Formula, System, Theory, Remark, Result
antiparallel bilayer of ZrSe2 on GaSe midway between AbbA BaC and AbbA CbA stacking, "atomic planes listed from the bottom, A/B/C for anions, layers strained to share one in-plane unit cell", HSE06-D3(BJ) on r²SCAN+rVV10 geometries, "not checked against measurements; sensitive to the layer spacing, which this method didn't relax", energy difference from the AbbA BaC stacking order 8.34 meV per unit cell
Ru in place of one Si atom 5.6 Å below the Si-terminated ZrSi2(021) surface, "axes c < a < b, Ru relaxes off the site", rev-vdW-DF2, this method missed its lab check on pure metals, Ru-for-Si substitution energy vs. solid ruthenium and silicon 1.79 eV
rutile TiO2 with 1 Sn for Ti in 8 formula units, "(001) film at 0% biaxial strain, space group C2/m", r²SCAN+rVV10, not checked against measurements, effective co-ordination number of tin 6; greatest distance of any Sn atom from its ideal site 0.00 Å; greatest distance of any O atom from its ideal site 0.09 Å
amorphous TiO2 film surface with an areal OH density of 4.1/nm², "reaction O-[C4H12NSi]* + Hf(NMe2)4 → O-Hf(NMe2)3* + [C4H12NSi]NMe2* (Hf(NMe2)4 = tetrakis(dimethylamido)hafnium) at a full inhibitor layer of bis(dimethylamino)dimethylsilane (bound by SiMe2(NMe2)2 + H* → SiC4H12N* + C2H7N; 2.0 per nm²), 1.46 nm² surface unit cell", rev-vdW-DF2//r²SCAN+rVV10, not checked against measurements; one patch of a glass that a learned potential made, "reaction energy with the products still adsorbed, referenced to the separated reactants -0.47 eV"